DFT results

| Formula | Space group | Functional | Result |
|---|---|---|---|
| iron gallium silicide (Fe12GaSi3) | R-3m | DFT-r2SCAN | magnetisation 1.75 T; spin polarisation at Fermi level -45 % |
| CeB2O4Cl | P-1 | r²SCAN+U | magnetisation 0.11 T |
| Ta3Fe8Ga intermetallic | P3m1 | DFT-r2SCAN | magnetisation 1.16 T; spin polarisation at Fermi level 10 % |
| CaVO(AsO4) | P21 | DFT-r2SCAN | magnetisation 0.24 T |
| FeICl5 | C2/c | r²SCAN+U+rVV10 | magnetisation 0.22 T |
| yttrium platinum bromide (Y7PtBr12) | R-3 | r²SCAN+rVV10 | magnetisation 0.019 T |
| MnCo3P4 | Pm | DFT-r2SCAN | magnetisation 0.068 T; spin polarisation at Fermi level -10 % |
| silver nickel gallium fluoride (AgNiGaF6) | P-31c | r²SCAN+U | magnetisation 0.19 T |
| Gd3In intermetallic | Pm-3m | DFT-r2SCAN | magnetisation 2.33 T; spin polarisation at Fermi level 34 % |
| CsPu2Br6 | C2/m | r²SCAN+rVV10 | magnetisation 0.34 T |
| CoRh3 intermetallic | P63/mmc | DFT-r2SCAN | magnetisation 0.85 T; spin polarisation at Fermi level -14 % |
| V3Ru2Rh intermetallic | P4/mmm | DFT-r2SCAN | magnetisation 0.50 T; spin polarisation at Fermi level 77 % |
| europium gadolinium beryllium oxide (EuGd2BeO5) | P21/c | DFT-r2SCAN | magnetisation 0.75 T |
| Sc2Mn3Ir | C2/m | DFT-r2SCAN | magnetisation 0.28 T; spin polarisation at Fermi level 0.0 % |
| Zr5Al2Sn intermetallic | I4/mcm | DFT-r2SCAN | magnetisation 0.072 T; spin polarisation at Fermi level -1 % |
| Ni14RhGa intermetallic | Amm2 | DFT-r2SCAN | magnetisation 0.67 T; spin polarisation at Fermi level -67 % |
| AcRhAsN | P4/nmm | DFT-r2SCAN | magnetisation 0.038 T; spin polarisation at Fermi level 37 % |
| francium lithium molybdenum fluoride (Fr2LiMoF6) | Fm-3m | r²SCAN+U | magnetisation 0.20 T |
| thallium lanthanum copper fluoride (TlLaCu2F8) | I422 | DFT-r2SCAN | magnetisation 0.13 T |
| Cu3GeBr2F6 | C2/m | r²SCAN+U | magnetisation 0.064 T; spin polarisation at Fermi level -99 % |
| Co3AuAl4 | P4/mmm | DFT-r2SCAN | magnetisation 0.29 T; spin polarisation at Fermi level 31 % |
| strontium copper manganese selenide (SrCuMnSe3) | Cmcm | DFT-r2SCAN | magnetisation 0.36 T; spin polarisation at Fermi level 90 % |
| copper magnesium chromium selenide (Cu3MgCr8Se16) | R3m | DFT-r2SCAN | magnetisation 0.44 T; spin polarisation at Fermi level 61 % |
| manganese vanadium sulfide (Mn3VS8) | P63mc | DFT-r2SCAN | magnetisation 0.54 T; spin polarisation at Fermi level 100 % |
| Sc4MgCo3 | P4/mmm | DFT-r2SCAN | magnetisation 0.095 T; spin polarisation at Fermi level 57 % |
| Bi3O10P2 | P-1 | DFT-r2SCAN | magnetisation 0.055 T; spin polarisation at Fermi level -50 % |
| Y6Co2Au | Immm | DFT-r2SCAN | magnetisation 0.020 T; spin polarisation at Fermi level 11 % |
| CaEuBr4 | P2/m | r²SCAN+rVV10 | magnetisation 0.40 T |
| Ti2WO6 | C2/m | r²SCAN+U | magnetisation 0.24 T |
| sodium magnesium plutonium chloride (Na2MgPuCl8) | P2/m | r²SCAN+rVV10 | magnetisation 0.15 T |
| FeNi5Al4 intermetallic | P4/mmm | DFT-r2SCAN | magnetisation 0.39 T; spin polarisation at Fermi level -29 % |
| FePaTcO6 | P-31c | r²SCAN+U | magnetisation 0.22 T |